Calculated properties

ZrW7 (space group P4/mmm); r²SCAN; magnetic moment per atom: 0.00 μB per atom
PrSbTe (space group P4/nmm); r²SCAN; ρ: 7.04 g/cc; E_hull (compound itself excluded from the hull): -86 meV per atom; electronic DOS g(E_F): 0.23 per eV per atom
defect chalcopyrite ZnIn2Te4; r²SCAN; ρ: 5.56 g/cc; E_hull (compound itself excluded from the hull): -16 meV per atom; energy of cohesion: 2.70 eV per atom [expt.: density = 5.83 g/cm³ (defect chalcopyrite)]
Rb2RuO4(101) surface (space group Pnma); r²SCAN; surface energy γ: 0.26 J/m^2
SiSe (space group Cmc21); r²SCAN+rVV10; calculated band gap E_g: 0.62 eV
wurtz-stannite Cu2MgSiSe4; ensemble Monte Carlo (on r²SCAN's valleys corrected by HSE06); mean electron velocity over the first 50 nm of travel (E = 100 kV/cm): 2.49 10⁷ cm/s; electron v_d (100 kV/cm): 0.85 10⁷ cm/s
BeSO4 (space group I-4); DD-r²SCANH; calculated band gap E_g: 12.04 eV
LiCd2InTe4 (space group I-42m); r²SCAN+rVV10; calculated band gap E_g: 1.62 eV